DFT results

Compound & Case & Method & Remark & Transition level above valence band of Ge (+1/-1) [eV] \\
\hline
H interstitial close to the Ge(001)/GeO$_2$ interface & 5.0 Å from interface 1 in a-GeO$_2$, bonded to 1 O for q = +1 and to 1 O for q = -1 & r2SCAN & one site in one model; includes a wider rearrangement of the stack; the H stays a proton, with its electrons on the stack's own atoms; not converged with the cell's size; its depth differs with its charge; the same calculation in HSE06 missed its lab check & 0.18 \\